Task: estimate the r2SCAN+rVV10 result for C18H12N2O4 (space group P-1).
Answer: electron effective mass 6.20 m₀

Task: estimate the r2SCAN+rVV10 result for C$_{6}$H$_{5}$N$_{5}$ (space group No. 2).
Answer: electron effective mass 4.00 m₀

Task: estimate the r2SCAN result for Zr3O3N2 (space group Cm).
Answer: electron effective mass 1.20 m₀

Q: What does r2SCAN give for AlF3 (space group P4/nmm)?
A: The electron effective mass is 0.57 m₀.